DFT results

| Formula | Symmetry | Case | Theory | Remark | Result |
|---|---|---|---|---|---|
| gaseous Hf(OMe)4(NMe3) | - | - | PBE0-D3(BJ) | - | min. d(Hf-O) (central atom–ligand) 1.921 angstrom; d_max(Hf-O), center to ligand 1.962 angstrom; Hf-L bond length (L bound through N) 2.464 angstrom; IAO partial charge of the central Hf atom 1.57 e; atoms-in-molecules (AIM) charge of the central Hf atom 2.69 e |
| Nb5Ni4P4 | I4/m | r2SCAN structure | LAK + Boltzmann transport with a constant mean free path | the same calculation in r2SCAN missed its lab check; a component's sign depends on the scattering that is assumed | ordinary RH (B ∥ a, B → 0, 295 K) 1.81 ×10⁻¹⁰ m³/C; RH (ordinary, B → 0, B ∥ c, T = 295 K, negative if electron-like) 2.93 ×10⁻¹⁰ m³/C; orientationally averaged weak-field ordinary Hall coefficient at 295 K 2.18 ×10⁻¹⁰ m³/C |
| gaseous NbI | - | name: niobium monoiodide | ωB97M-V//ωB97X-D3(BJ) | - | positive-ion energy change on relaxing from the neutral's geometry -0.05 eV |
| gas-phase dissociative ionization e⁻ + CoMe(CO) → CoMe⁺ + CO + 2 e⁻ | - | - | PBE0-D3(BJ)//ωB97X-D3(BJ) | not checked against measurements | 0 K thermochemical threshold energy 8.99 eV |
| α-cristobalite SiO2(101) with 4.9 single silanols per nm² | - | reaction O-SiMe3* + WF6 → O-WF5* + SiMe3F (inhibitor's displacement; following O-H* + SiMe3(NMe2) → O-SiMe3* + HNMe2; the grafted Si is bonded to one O of the surface), 1.63 nm² cell | ωB97M-V//r2SCAN+rVV10 | not checked against measurements; a higher saddle may lie on the way | activation barrier from the adsorbed state 1.64 eV; transition state energy with respect to the isolated reactants 1.24 eV; energy barrier of the reverse surface reaction, from adsorbed products 1.99 eV; energetic span δE, max(Ej − Ei) with state j after state i, desorption included 1.64 eV |
| gaseous HtBu-amd | - | name: N,N'-di-tert-butylacetamidine | ωB97X-D3(BJ) | - | internuclear distance of the N–H bond 1.004 angstrom |
| N₂H₄ adsorbate on the Mo(110) slab with a pre-existing adlayer of 2.3 Cp rings/nm² | - | cell cross-section 1.75 nm^2 | rev-vdW-DF2 | this method missed its lab check on clean surfaces; the clean surface's cell may differ in width | adsorption energy penalty vs. the clean surface (positive = weaker binding) 0.46 eV |
| Si-terminated C54 TiSi2(010) with a flat, clean surface | - | cut with its top layer 0.72 Å above the next (Ti) layer, primitive surface cell, with a the shortest axis and c the longest | r2SCAN meta-GGA | the bare face reconstructs in a wider cell | top interlayer relaxation Δd12 (negative = contraction) -17.3 % |